First-principles data

Q: What does DFT (PBE) give for the MnNaP (100) surface [P4/nmm] (5.6 Å film)?
A: The net magnetic moment μ is 0.8 Bohr magnetons per atom.

Q: What does HSE06@PBE give for an isolated sheet of PbS?
A: The computed band gap Eg is 1.9 eV.

Task: estimate the DFT (PBE) result for a neutral niobium monovacancy (site 1 of 2) in monoclinic NbTe2 [C2/m] (27-atom cell).
Answer: electronic DOS in a window of about ±0.4 eV centered on the Fermi energy 0.512 states/eV per atom

Task: estimate the DFT (PBE) result for TaTiC2 [R-3m].
Answer: electronic DOS in a window of about ±0.4 eV centered on the Fermi energy 0.299 states/eV per atom

Task: estimate the DFT (PBEsol) result for Zn2HgTe3 [P3m1] (remark: doubtful: the gap is so narrow that the bands may be inverted).
Answer: electron effective mass 0.03 m₀

Q: What does r2SCAN meta-GGA give for a neutral phosphorus monovacancy (next to 3 Al and 1 Ga) in ordered Ga0.5Al0.5P [P3m1] (36-atom cell, from the pure elements) (remark: doubtful: it includes the strain energy of another functional's geometry)?
A: The formation enthalpy is 4.6 eV.

Task: estimate the SevenNet-l3i5+D3(BJ) (machine-learned potential) result for ordered Mg2TiSi0.5Ge0.5O6 [R3].
Answer: formation energy from the elements -2.7 eV per atom

Task: estimate the DFT (PBE) result for AlTi2C MAX phase [P6_3/mmc].
Answer: electronic DOS in a window of about ±0.2 eV centered on the Fermi energy 0.347 states/eV per atom

Task: estimate the DFT (PBE) result for a neutral copper antisite on the silver site in CuAgNa2O4 [Pm] (under +0.5% of biaxial strain in the (100) plane (on the ordered crystal's own axes), 32-atom cell).
Answer: mean outward displacement of first-shell atoms from the defect site -0.145 angstrom and maximum host-atom displacement Δr_max 0.165 angstrom

Q: What does r2SCAN+D3(BJ) give for 4H-SnS2?
A: The lattice parameter along the a axis is 3.659 angstrom, the c is 11.90 angstrom, the ρ is 4.403 g/cm³, the avg. NN distance rNN is 2.569 angstrom and the average interlayer spacing is 5.948 angstrom.
Measurements on it find a = 3.65, c = 11.8 Å (berndtite-4H). Measurements on SnS2 (hexagonal, P-3m1) find a density of 4.5 g/cm³.

Task: estimate the PET-OMAD-S (machine-learned potential) result for the (10-10) surface of wurtzite AlAs [P63mc] (6.9 Å film).
Answer: γ_surf 0.7 J/m2

Q: What does DFT (PBE) give for BiIn2 [P6_3/mmc] (remark: doubtful: the k-mesh, or the interpolation on it, may be too coarse)?
A: The lattice parameter along the a axis is 5.516 angstrom, the c is 6.786 angstrom, the ρ is 8.146 g/cm³, the avg. NN distance rNN is 3.254 angstrom and the shortest nearest-neighbor distance is 3.185 angstrom.
Experiment gives BiIn2 (P63/mmc) a = 5.496, c = 6.579 Å (C7).

Task: estimate the r2SCAN meta-GGA result for S substituting for P (next to 2 P) in HgP4 [P21/c] (1 in 24).
Answer: lattice parameter along the a axis 5.563 angstrom, b 5.233 angstrom, c 7.790 angstrom, ⟨dNN⟩ (dopant site, 2-fold coordination) 2.198 angstrom and change in cell volume per atom 0.185 %

Q: What does PBE+D3(BJ) give for a neutral molybdenum antisite on the tungsten site (site 1 of 2) in MoW2NbSe8 [Pmm2] (24-atom cell)?
A: The mean outward displacement of first-shell atoms from the defect site is -0.002 angstrom and the maximum host-atom displacement Δr_max is 0.007 angstrom.

Q: What does DFT (PBEsol) give for substitutional platinum on the nickel site in rhombohedral Ni3C (1 in 24)?
A: The lattice parameter along the a axis is 4.568 angstrom, the c is 12.87 angstrom, the ⟨dNN⟩ (dopant site, 2-fold coordination) is 1.995 angstrom and the change in cell volume per atom is 1.885 %.

Task: estimate the HSEsol result for Ba substituting for Cs in Cs2MnTe2 [C2/c] (1 in 12) (remark: doubtful).
Answer: total spin moment ms of the cell 1 μ_B

Task: estimate the RPBE result for a (100) slab of IrO2 (about 11 Å thick, with Se for the outermost O).
Answer: E_vac − EF 4.8 eV

Q: What does DFT (PBEsol) give for Sc2AlInN4 [Pmm2]?
A: The electron effective mass is 0.52 m₀.

Task: estimate the DFT (PBE) result for substitutional sulfur on the arsenic site (next to 4 Al) in Al2GaPAs2 [P3m1] (1 in 8) (remark: doubtful: it includes the strain energy of another functional's geometry).
Answer: energy of substitution 0.2 eV

Q: What does DFT (PBE) give for InAl2YN4 [Cmmm] (remark: doubtful: the cell and its end members may not have kept one structure)?
A: The mixing energy relative to YAl3N4 and YIn3N4 in the Cmmm structure is 197.3 meV/atom.

Task: estimate the DFT (PBE) result for the (110) surface of B2 CoGa [Pm-3m] (12.2 Å film).
Answer: γ_surf 1.4 J/m2

Task: estimate the RPBE+D3 result for an isolated sheet of ordered BiSbSeS0.5Te1.5 (remark: doubtful).
Answer: IP 5.2 eV

Task: estimate the PET-OMat-S (machine-learned potential) result for a neutral Ga vacancy (site 3 of 4) in Ga3P2As [P-4m2] (24-atom cell, from the pure elements).
Answer: formation enthalpy 4.1 eV

Q: What does vdW-DF-cx give for the Cd3Pd (111) surface [Pm-3m] (7.2 Å film) (remark: doubtful: it includes the strain energy of another functional's geometry)?
A: The γ_surf is 1.0 J/m2.